Calculated properties

formula & system & functional & remark & result \\
\hline
bilayer of GaSe-type In2SSe (S-In-In-Se from the bottom) on GaSe-type In2SSe (Se-In-In-S from the bottom) with its upper layer shifted 1/6 of the cell's long diagonal from AbbA AccA stacking & sites lettered from the bottom, anions in capitals, AbbA BaaB is at 1/3 & r2SCAN+rVV10 & not checked against measurements & energy relative to AbbA BaaB stacking 62.53 meV per unit cell; interlayer spacing between the facing atomic planes 3.436 Å \\
bilayer of GaSe-type GaInS2 (S-Ga-In-S from the bottom) on GaSe in AbbA CbbC stacking & stacking sequence read from the bottom up, capital letters denote anions, lattice-matched by strain & HSE06-D3(BJ) on r2SCAN+rVV10 geometries & not checked against measurements; sensitive to the layer spacing, which this method didn't relax & energy relative to AbbA BaaB stacking -4.19 meV per unit cell \\
an antiparallel bilayer of GaSe-type AlTe in AbbA CbbC stacking & sites lettered from the bottom, anions in capitals & LDA & not checked against measurements & energy relative to AbbA BaaB stacking 2.97 meV per unit cell; interlayer spacing between the facing atomic planes 3.329 Å; interlayer shear mode of rigid layers 14.6 cm-1; interlayer breathing mode of rigid layers 23.4 cm-1 \\
a bilayer of GaSe-type Ga2SSe (Se-Ga-Ga-S from the bottom) on GaSe midway between AbbA BaaB and AbbA CbbC stacking & sites lettered from the bottom, anions in capitals, strained to a common lattice & HSE06-D3(BJ) on r2SCAN+rVV10 geometries & not checked against measurements; sensitive to the layer spacing, which this method didn't relax & energy relative to AbbA BaaB stacking 18.33 meV per unit cell \\